Simulation summary

LiAgPb2Cl6 (space group R3)
functional: PBEsol
formation energy: -1.15 eV per atom

SrCaBi4O8 (space group Cm)
functional: MACE-MPA-0+D3(BJ) (machine-learned potential)
formation energy: -1.93 eV per atom

LiSmAu2P2 (space group P-3m1)
functional: BEEF-vdW
remark: doubtful: it includes the strain energy of another functional's geometry
formation energy: -0.63 eV per atom

cubic LaCuO3
functional: vdW-DF-cx
formation energy: -2.24 eV per atom

InAlTe2 (space group Cm)
functional: LDA
remark: doubtful: it includes the strain energy of another functional's geometry
formation energy: -0.28 eV per atom

EuHg (space group Pm-3m), started as CsCl type
functional: PET-OMat-S (machine-learned potential)
formation energy: -0.58 eV per atom

Cr5Al2C3 (space group R-3m)
functional: BEEF-vdW
remark: doubtful: it includes the strain energy of another functional's geometry
formation energy: -0.11 eV per atom

LaAu2ZnSn (space group P4/nmm)
functional: mBEEF
remark: doubtful: it includes the strain energy of another functional's geometry
formation energy: -0.75 eV per atom

Al2GaP3 (space group Immm)
functional: PBEsol
formation energy: -0.26 eV per atom

FeVO4 (space group C2/m)
functional: HSE06
remark: not the ground state; doubtful: it includes the strain energy of another functional's geometry
formation energy: -2.07 eV per atom
expt.: FeVO4 (P-1): formation enthalpy -277.72 kcal/mol (298 K)

IrCoSi4 (space group R-3m)
functional: rSCAN
remark: doubtful: it includes the strain energy of another functional's geometry
formation energy: -0.44 eV per atom

Ba2ScBiSn2O9 (space group Cmmm)
functional: PBEsol
formation energy: -2.31 eV per atom